Hf2ZrTiO8 [#121] (+0.8% uniaxial deformation along [100]) was studied in PBE, where its lattice constant c equals 10.51 Å, its density equals 7.722 g/cm³, its mean distance to the nearest neighbour equals 1.983 Å, its shortest distance from Hf to its first shell of neighbours equals 2.046 Å, its longest distance from Hf to its first shell of neighbours equals 2.053 Å and its mean transverse strain equals -0.241 %.
cubic diamond (carbon) (under uniaxial strain of -1.5% in the [110] direction, other dimensions fixed) was studied in GW (G0W0@PBE), where its computed smallest direct gap equals 7.080 eV. In the lab, unstrained C (diamond, Fd-3m) shows a smallest direct gap of 7.12 eV (onset of direct absorption, natural diamond, optical absorption).
Within optB88-vdW, ScBN2 [#187] (lattice parameters set to AlBN2 values) is found to have a computed band gap of 0.00 eV.
Within r²SCAN, YLuAl2O6 [#121] is found to have a formation energy of -3.62 eV/atom.